Calculated properties

[PET-OMat-S (machine-learned potential)] Ga3PAs2 (space group Imm2): E_form = -0.36 eV per atom
[rev-vdW-DF2] Au2CuIn (space group Pmmm): E_form = -0.07 eV per atom
[DFT-PBE] InGaScAlSe6 (space group Cm): E_form = -0.79 eV per atom
[PET-OMAD-S (machine-learned potential)] In2Ga2Se3Te (space group P3m1) (remark: doubtful: it includes the strain energy of another functional's geometry): E_form = -0.41 eV per atom